When Pb on Se's site in rock-salt PbSe (Fm-3m) (in the growth that favours it most) is calculated with r2SCAN+rVV10 with HSE06 band edges (remark: further charges may be stable), the formation energy at the VBM for charge state -2 is 2.69 eV.
We ran r²SCAN on the (001) surface plane of ZnCu2Pt (P4/mmm) (top layer PtZn, then 2 Cu) and found that its electron work function is 4.75 eV.
When the (010) surface of Sr4Te3Se (P2/c) (ending in Sr2TeSe over Sr2Te2) is calculated with r2SCAN+rVV10, the surface energy σ is 0.81 J m⁻².
We ran r²SCAN on the (11-21) surface plane of AgMgY (P-62m) (top layer 2 Ag, then 2 Y) and found that its electron work function is 3.46 eV.
When a missing S atom in CdCu2SiTe2S2 (Fmm2) (at the defect's most favorable μ limit) is calculated with r2SCAN with HSE06 band edges (remark: further charges may be stable), the defect formation energy at mid-gap is 1.57 eV.
We ran r2SCAN+rVV10 on BiZnMg (C2/m) and found that its interlayer binding energy without relaxation of the isolated layer is 25.3 meV Å⁻², its layer-to-layer distance in the crystal is 7.29 Å and its shortest distance between atoms in adjacent layers is 3.86 Å.
We ran r2SCAN+U on a neutral missing Co atom in MnCoMg14O16 (P4/mmm) (Co-rich growth conditions) and found that its ΔM_tot is 1 Bohr magnetons.
When interstitial Al in La3AlO6 (Cmc21) is calculated with r2SCAN with HSE06 band edges (remark: further charges may be stable), the ZPL for capture of a valence-band hole (initial charge state +1) is 4.13 eV, the lattice relaxation energy for hole capture by the +1 charge state is 1.24 eV, the avg. phonon energy (h⁺ capture at q = +1) is 63 meV, the classical barrier for nonradiative hole capture in charge state +1 is 1.69 eV, the luminescence peak if a centre of charge +1 captures a hole radiatively is 2.89 eV and the emission FWHM at 300 K for hole capture in charge state +1 is 0.72 eV.
We ran r2SCAN+rVV10 on ZrAg2Te3 (P21/m) and found that its computed E_gap is 0.34 eV.
When the (001) surface plane of CoLaSi (P4/nmm) (top layer La, then Si) is calculated with r2SCAN+rVV10, the surface energy σ is 0.54 J m⁻².
When the (100) surface plane of α-copper(II) orthoarsenate (P21/c) (top layer Cu, then half a layer of O and O) is calculated with r²SCAN, the outward displacement of the outermost Cu atoms relative to the slab centre is -1.11 Å.
When a substitutional W impurity at the Ta site in alumotantite (aluminum orthotantalate) is calculated with HSE, the donor level (+1/0) above E_v is 3.36 eV, the donor level (+1/0) below E_c is 1.60 eV, the acceptor level (0/-1) above E_v is 3.88 eV, the acceptor level (0/-1) below E_c is 1.08 eV, the double acceptor level (-1/-2) above E_v is 4.74 eV and the double acceptor level (-1/-2) below E_c is 0.22 eV.
When the (001) surface of SrPd2Bi2 (P21/m) (ending in half a plane of Sr over Pd) is calculated with r2SCAN+rVV10, the electron work function is 2.32 eV.
We ran r²SCAN on a pair made of a substitutional Ti impurity at the Al site and a substitutional C impurity at the Al site in sapphire (aluminum(III) oxide) (remark: C_Al–Ti_Al(0) has rearranged away from the named sites) and found that its binding energy of the complex (energy cost of separating the pair) for C_Al^{×} + Ti_Al^{×} -> (C_Al–Ti_Al)^{×} is 1.59 eV.
We ran r²SCAN on the (111) surface plane of L12 SnPt3 (top layer SnPt3, then SnPt3) and found that its electron work function is 5.20 eV.
When Zn vacancy in MgHgZn2Se4 (I-42m) is calculated with r2SCAN+rVV10 with HSE06 band edges (remark: further charges may be stable), the zero-phonon line for electron capture in charge state -1 is 1.09 eV, the d_FC (electron capture, initial charge state -1) is 0.45 eV, the mean phonon energy ħω for electron capture at q = -1 is 19 meV, the Huang–Rhys factor S (lower bound, electron capture, q = -1) is 24.2, the classical energy barrier to non-radiative electron capture by the defect in charge state -1 is 0.22 eV and the emission maximum assuming radiative electron capture by a center of charge -1 is 0.63 eV.
When the (011) surface plane of double perovskite Ca2NaIO6 (top layer half a layer of Na, then O) is calculated with r²SCAN, the energy of occupied surface states above the valence band maximum is 0.30 eV and the half the trace of the surface stress tensor (tensile positive) is 0.1 N/m.
We ran r2SCAN+U on TiAlO3 (P1) and found that its cell volume per atom is 9.6 Å³ per atom.
We ran r2SCAN with HSE06 band edges on the Zr self-interstitial in ordered Zr0.75Ti0.25O2 (I-42m) (at the defect's most favorable μ limit) (remark: further charges may be stable) and found that its defect formation energy at mid-gap is -0.43 eV.
We ran r²SCAN on chalcopyrite CuGaS2 (I-42d) and found that its nearest-neighbour Cu–S distance is 2.29 Å and its nearest-neighbour Ga–S distance is 2.29 Å.
We ran r2SCAN with HSE06 band edges on a substitutional Li impurity at the Sr site in SrBa2TeO6 (R-3) (at the defect's most favorable μ limit) and found that its formation energy at the VBM for charge state +1 is 1.09 eV, its formation energy at the VBM for charge state 0 is 1.18 eV and its formation energy at the VBM for charge state -1 is 2.23 eV.
When a pair made of a substitutional N impurity at the O site and a substitutional Ga impurity at the Ge site in rutile germanium(IV) oxide (P42/mnm) is calculated with HSE (remark: Ga_Ge–N_O(+3) has rearranged away from the named sites), the total magnetization for charge state q = +3 is 1 Bohr magnetons.
We ran r²SCAN on a neutral missing Pd atom in ZrAl3-type Pd3Mn (Wyckoff position 4e at (0, 0, 0.37), Pd-rich limit) and found that its defect formation enthalpy ΔH_f is 1.45 eV.
When the (100) surface plane of AlIn2As3 (I-4m2) (top layer AlIn2As3, then AlIn2As3, from the bulk band edges) is calculated with HSE, the ionization potential (IP) is 5.35 eV.